When MgSnSb2 (I-42d) is calculated with PBEsol, the volume is 34 Å³/atom.

We ran PET-OMat-S+D3(BJ) (machine-learned potential) on Mg2HgZn5Se8 (P3m1) and found that its volume is 24 Å³/atom.